DFT results

Compound, Symmetry, Theory, Result, measured
tetragonal ordered LiIn0.5Al0.5Te2, No. 82, Boltzmann equation in r2SCAN, "proportion of κ_L due to wave-like phonon tunnelling at 300 K (Boltzmann equation, r2SCAN) 1.06 %; κ_L,max/κ_L,min at 300 K (r2SCAN, BTE) 1.39; lattice contribution to the thermal conductivity along the least conducting axis at 300 K, calculated by solving the BTE with the r²SCAN functional 4.41 W m-1 K-1; average relative linewidth ⟨Γ/ω⟩ at 300 K from the r2SCAN phonon Boltzmann equation 1.20 %; r²SCAN-calculated mean κ_ph at 300 K 4.98 W m-1 K-1", -
orthorhombic PbTi2O5, No. 59, Boltzmann equation in r2SCAN, "proportion of κ_L due to wave-like phonon tunnelling at 300 K (Boltzmann equation, r2SCAN) 16.40 %; κ_L,max/κ_L,min at 300 K (r2SCAN, BTE) 2.94; lattice contribution to the thermal conductivity along the least conducting axis at 300 K, calculated by solving the BTE with the r²SCAN functional 1.37 W m-1 K-1; average relative linewidth ⟨Γ/ω⟩ at 300 K from the r2SCAN phonon Boltzmann equation 3.89 %; r²SCAN-calculated mean κ_ph at 300 K 2.8 W m-1 K-1", -
tetragonal Cu2CdGeTe4, No. 121, Boltzmann equation in r2SCAN+rVV10, "proportion of κ_L due to wave-like phonon tunnelling at 300 K (Boltzmann equation, r2SCAN) 1.64 %; κ_L,max/κ_L,min at 300 K (r2SCAN, BTE) 1.28; lattice contribution to the thermal conductivity along the least conducting axis at 300 K, calculated by solving the BTE with the r²SCAN functional 4.33 W m-1 K-1; r2SCAN+vdW average phonon linewidth-to-frequency ratio at 300 K 1.7 %; Tr(κ_L)/3 at 300 K from DFT (r2SCAN) and the Boltzmann transport equation 5.14 W m-1 K-1", -
monoclinic Zn3Te2Se, No. 9, Boltzmann equation in r2SCAN, "proportion of κ_L due to wave-like phonon tunnelling at 300 K (Boltzmann equation, r2SCAN) 1.49 %; κ_L,max/κ_L,min at 300 K (r2SCAN, BTE) 1.13; lattice contribution to the thermal conductivity along the least conducting axis at 300 K, calculated by solving the BTE with the r²SCAN functional 9.50 W m-1 K-1; average relative linewidth ⟨Γ/ω⟩ at 300 K from the r2SCAN phonon Boltzmann equation 0.91 %; Tr(κ_L)/3 at 300 K from DFT (r2SCAN) and the Boltzmann transport equation 10.23 W m-1 K-1", -
rhombohedral BiSb3Te3, No. 166, Boltzmann equation in r2SCAN+rVV10, "proportion of κ_L due to wave-like phonon tunnelling at 300 K (Boltzmann equation, r2SCAN) 13.55 %; r2SCAN+vdW average phonon linewidth-to-frequency ratio at 300 K 2.1 %", -
RbV3O8, P21/m, Boltzmann equation in r2SCAN, "proportion of κ_L due to wave-like phonon tunnelling at 300 K (Boltzmann equation, r2SCAN) 23.00 %; κ_ph anisotropy (most conductive over least conductive direction) at T = 300 K in r2SCAN 2.64; minimum over directions of the r2SCAN lattice thermal conductivity (LTC) at 300 K 0.77 W m-1 K-1; mode-averaged phonon linewidth normalized by frequency at 300 K with the r2SCAN meta-GGA 3.0 %; Tr(κ_L)/3 at 300 K from DFT (r2SCAN) and the Boltzmann transport equation 1.49 W m-1 K-1", -
Al5O6(BO3), Cmc21, Boltzmann equation in r2SCAN, "proportion of κ_L due to wave-like phonon tunnelling at 300 K (Boltzmann equation, r2SCAN) 7.62 %; κ_L,max/κ_L,min at 300 K (r2SCAN, BTE) 1.63; lattice contribution to the thermal conductivity along the least conducting axis at 300 K, calculated by solving the BTE with the r²SCAN functional 6.95 W m-1 K-1; average relative linewidth ⟨Γ/ω⟩ at 300 K from the r2SCAN phonon Boltzmann equation 1.14 %; Tr(κ_L)/3 at 300 K from DFT (r2SCAN) and the Boltzmann transport equation 9.27 W m-1 K-1; r²SCAN κ_l,avg at T = 300 K and grain size d = 20 nm 3.6 W m-1 K-1", "thermal conductivity = 4.96 W/(m K) (ceramic, 298 K, 99% dense)"
AgMg2GaSe4, I-42m, Boltzmann equation in r2SCAN, "proportion of κ_L due to wave-like phonon tunnelling at 300 K (Boltzmann equation, r2SCAN) 3.72 %; κ_L,max/κ_L,min at 300 K (r2SCAN, BTE) 1.05; lattice contribution to the thermal conductivity along the least conducting axis at 300 K, calculated by solving the BTE with the r²SCAN functional 2.44 W m-1 K-1; average relative linewidth ⟨Γ/ω⟩ at 300 K from the r2SCAN phonon Boltzmann equation 1.95 %; Tr(κ_L)/3 at 300 K from DFT (r2SCAN) and the Boltzmann transport equation 2.52 W m-1 K-1", -